Simulation summary

Q: What does LAK on r2SCAN geometries give for an In atom (bonded to 5 O at 2.08 to 2.24 Å) in amorphous InGaZnO_x (In/Ga/Zn molar ratio 2/1/1) (undefected host, quenched structure no. 4) (remark: such values missed their lab check, which had only other elements; a learned potential made the glass)?
A: The ¹¹⁵In nuclear quadrupole coupling constant (C_Q) is 351 MHz.